First-principles data

| Crystal | Symmetry | Case | Theory | Result |
|---|---|---|---|---|
| BiSbSeTe2 | P2/m | sheet, 3 layers | PET-OMAD-S+D3(BJ) (machine-learned potential) | energy of cleavage 0.70 J/m² |
| orthorhombic Ge3Si3N8 | Imm2 | B replacing Si (6-fold site), 1 in 6 | DFT-PBE | length of lattice vector a 5.696 angstrom; b 5.719 angstrom; c-axis lattice parameter 8.068 angstrom; doped-site bond distance d_avg, averaged over the 6 nearest neighbours 1.995 angstrom; relative variation of the volume per atom 0.745 % |